First-principles data

1. bare InP(110) following hydrogen adsorption, 10.9 × 10¹⁴ cm⁻² H added, removal of one surface atom as InH3(g), surface area of 1.47 nm² per cell: r2SCAN+rVV10 (remark: not checked against measurements; a rebuilt layer, which a real surface needn't reach; an upper bound) removal energy (at the easiest site found, with any ligands taken from the surface) 2.65 eV
2. initially bare 4H-SiC(11-20) after adsorption of 3.7 F per nm², removal of one surface atom as SiF(g), surface area of 1.07 nm² per cell: HSE06//r2SCAN+rVV10 (remark: not checked against measurements; an upper bound) removal energy (at the easiest site found, with any ligands taken from the surface) 5.27 eV